Task: estimate the HSE06 hybrid DFT result for a Hf-site vacancy paired with W replacing Hf (V_Hf–W_Hf) in monoclinic hafnium(IV) oxide (space group #14) (charge -1, spin 1/2, about C1 symmetry, nucleus: Hf with 7 O at 2.05 to 2.21 Å, 2.11 Å from the atom with the most spin) (remark: this charge is never the stable one).
Answer: net spin on the atom (in its Voronoi cell) -0.013 electrons, net s spin on the atom (in its PAW sphere) -0.001 electrons, net p spin on the atom (in its PAW sphere) -0.001 electrons and net d spin on the atom (in its PAW sphere) -0.014 electrons

Task: estimate the r2SCAN on HSE06 geometries result for interstitial C paired with Mg replacing Si (Cᵢ–Mg_Si) in 4H-carborundum (space group #186) (4H polytype, charge -1, spin 1/2, on the quasi-cubic site of Si, about Cs symmetry, nucleus: Si with 4 C at 1.82 to 1.91 Å, 3.28 Å from the atom with the most spin, mean of 2 alike).
Answer: net spin on the atom (in its Voronoi cell) 0.005 electrons

Task: estimate the HSE06 hybrid DFT result for B on Ga's site next to a vacancy of As in zinc-blende GaAs (space group F-43m) (charge 0, spin 1/2, about Cs symmetry, nucleus: Ga with 4 As at 2.44 to 2.49 Å, 3.9 Å from the atom with the most spin, mean of 2 alike) (remark: this charge is never the stable one).
Answer: net spin on the atom (in its Voronoi cell) 0.007 electrons, net s spin on the atom (in its PAW sphere) 0.004 electrons and net p spin on the atom (in its PAW sphere) 0.003 electrons

Task: estimate the PBEsol on HSE06 geometries result for Zr replacing La paired with Si replacing La (Zr_La–Si_La) in A-lanthanum sesquioxide (charge +1, spin 1/2, about Cs symmetry, nucleus: La with 7 O at 2.37 to 2.72 Å, 5.76 Å from the atom with the most spin, mean of 2 alike) (remark: this charge is never the stable one).
Answer: net spin on the atom (in its Voronoi cell) 0.002 electrons

Q: What does r2SCAN on HSE06 geometries give for a N-site vacancy paired with Cd replacing Ga (V_N–Cd_Ga) in hexagonal gallium mononitride (charge +1, spin 1/2, about Cs symmetry, nucleus: Ga with 4 N at 1.89 to 1.96 Å, 3.18 Å from the atom with the most spin) (remark: this charge is never the stable one)?
A: The net spin on the atom (in its Voronoi cell) is 0.000 electrons.

Q: What does r2SCAN on HSE06 geometries give for Mg on Hf's site next to N on O's site in HfZrO4 (space group Pc) (polar orthorhombic phase, Hf and Zr in alternate (001) planes, charge +2, spin 1/2, on the O site with 2 Hf and 1 Zr at a mean 2.11 Å, about C1 symmetry, nucleus: Hf with 6 O at 2.06 to 2.24 Å and 1 N at 2.31 Å, 2.31 Å from the atom with the most spin)?
A: The net spin on the atom (in its Voronoi cell) is 0.004 electrons.

Task: estimate the r2SCAN on HSE06 geometries result for Se on Si's site next to Se on Si's site in diamond cubic Si (space group Fd-3m) (charge +1, spin 1/2, about D3d symmetry, nucleus: Si with 4 Si at 2.35 to 2.37 Å, 3.74 Å from the atom with the most spin, mean of 12 alike) (remark: probably depends on the cell's size; sensitive to the k-mesh).
Answer: net spin on the atom (in its Voronoi cell) 0.008 electrons

Q: What does DD-PBE0 on HSE06 geometries give for a Mn substitutional (Mn_Ge) in diamond-cubic germanium (at the measured lattice, charge -2, spin 5/2, about Td symmetry, nucleus: Ge with 4 Ge at 2.44 to 2.45 Å, 6.19 Å from the atom with the most spin, mean of 12 alike)?
A: The net spin on the atom (in its Voronoi cell) is 0.012 electrons.

Q: What does DD-PBE0 on HSE06 geometries give for Cr replacing Sn (Cr_Sn) in rutile tin(IV) oxide (charge -1, spin 3/2, about D2h symmetry, nucleus: Sn with 6 O at 2.04 to 2.09 Å, 3.68 Å from the atom with the most spin, mean of 4 alike)?
A: The net spin on the atom (in its Voronoi cell) is 0.002 electrons.

Q: What does PBEsol on HSE06 geometries give for Ni replacing Si (Ni_Si) in sinoite (disilicon dinitride oxide) (charge 0, spin 2, about C1 symmetry, nucleus: Ni with 1 O at 1.77 Å and 3 N at 1.84 to 1.90 Å, part of the defect and with the most spin)?
A: The net spin on the atom (in its Voronoi cell) is 1.875 electrons.

Q: What does r2SCAN on HSE06 geometries give for Zr replacing Si paired with Zr replacing Si (Zr_Si–Zr_Si) in low quartz (silicon(IV) oxide) (charge -1, spin 1/2, about C1 symmetry, nucleus: Si with 4 O at 1.58 to 1.63 Å, 5.15 Å from the atom with the most spin) (remark: a lower, rearranged state exists)?
A: The net spin on the atom (in its Voronoi cell) is 0.005 electrons.

Task: estimate the PBEsol on HSE06 geometries result for Pt on C's site in C (space group Fd-3m) (charge -1, spin 3/2, about Td symmetry, nucleus: Pt with 4 C at 1.88 Å, part of the defect and with the most spin).
Answer: net spin on the atom (in its Voronoi cell) 0.813 electrons

Task: estimate the r2SCAN on HSE06 geometries result for Nb on Mg's site in MgO (space group Fm-3m) (charge 0, spin 3/2, about Oh symmetry, nucleus: Nb with 6 O at 2.21 Å, part of the defect and with the most spin).
Answer: net spin on the atom (in its Voronoi cell) 2.184 electrons

Task: estimate the DD-PBE0 on HSE06 geometries result for H in an interstitial position paired with La replacing Zr (Hᵢ–La_Zr) in monoclinic zirconium(IV) oxide (charge -1, spin 1/2, about C1 symmetry, nucleus: Zr with 7 O at 2.04 to 2.26 Å, 3.34 Å from the atom with the most spin) (remark: this charge is never the stable one).
Answer: net spin on the atom (in its Voronoi cell) 0.053 electrons

Task: estimate the r2SCAN on HSE06 geometries result for P on Si's site next to Ti on Hf's site in HfSiO4 (space group I41/amd) (charge -2, spin 1/2, about C1 symmetry, nucleus: Hf with 8 O at 2.10 to 2.30 Å, 3.65 Å from the atom with the most spin).
Answer: net spin on the atom (in its Voronoi cell) 0.005 electrons

Q: What does r2SCAN on HSE06 geometries give for a Si antisite on the N site paired with C replacing N (Si_N–C_N) in β-trisilicon tetranitride (charge -1, spin 1/2, on the N site with 3 Si at a mean 1.73 Å and the N site with 3 Si at a mean 1.73 Å, about C1 symmetry, nucleus: Si with 4 N at 1.69 to 1.73 Å, 2.99 Å from the atom with the most spin) (remark: this charge is never the stable one)?
A: The net spin on the atom (in its Voronoi cell) is 0.012 electrons.

Q: What does HSE06 hybrid DFT give for an O-site vacancy paired with La replacing Zr (V_O–La_Zr) in ZrSiO₄ (zirconium(IV) silicate) (space group #141) (charge +2, spin 1/2, about C1 symmetry, nucleus: La with 7 O at 2.28 to 2.44 Å, part of the defect, 4.85 Å from the atom with the most spin) (remark: the defect's images may have set the spin's place)?
A: The net spin on the atom (in its Voronoi cell) is 0.004 electrons and the net p spin on the atom (in its PAW sphere) is 0.003 electrons.

Q: What does PBEsol on HSE06 geometries give for Ga replacing P (Ga_P) in cubic indium monophosphide (space group #216) (charge -1, spin 1/2, about C1 symmetry, nucleus: P with 4 In at 2.55 to 2.62 Å, 4.09 Å from the atom with the most spin)?
A: The net spin on the atom (in its Voronoi cell) is 0.056 electrons.

Task: estimate the DD-PBE0 on HSE06 geometries result for Pd replacing Si (Pd_Si) in zinc-blende SiGe (an ordered alloy, charge +1, spin 1/2, about C3v symmetry, nucleus: Ge with 4 Si at 2.40 to 2.41 Å, 7.96 Å from the atom with the most spin, mean of 3 alike) (remark: sensitive to the k-mesh).
Answer: net spin on the atom (in its Voronoi cell) 0.012 electrons

Task: estimate the HSE06 hybrid DFT result for interstitial N paired with Y replacing Al (Nᵢ–Y_Al) in wurtzite aluminium nitride (charge 0, spin 1/2, about Cs symmetry, nucleus: Y with 6 N at 2.16 to 2.86 Å, part of the defect, 2.28 Å from the atom with the most spin).
Answer: net spin on the atom (in its Voronoi cell) 0.046 electrons, net s spin on the atom (in its PAW sphere) -0.002 electrons, net p spin on the atom (in its PAW sphere) 0.030 electrons, net d spin on the atom (in its PAW sphere) 0.043 electrons and net f spin on the atom (in its PAW sphere) 0.011 electrons